Computed values

Q: What does DFT (r2SCAN) give for NpLi$_2$O$_3$ (Cmmm, orthorhombic)?
A: The minimum lithium–oxygen bond distance d$_{min}$ is 1.89 angstrom and the minimum neptunium–oxygen bond distance d$_{min}$ is 2.24 angstrom.

Q: What does DFT (r2SCAN) give for GaAgK$_2$F$_6$ (Fm$\bar{3}$m, cubic)?
A: The minimum gallium–fluorine bond distance d$_{min}$ is 1.89 angstrom, the minimum silver–fluorine bond distance d$_{min}$ is 2.36 angstrom and the minimum potassium–fluorine bond distance d$_{min}$ is 3.02 angstrom.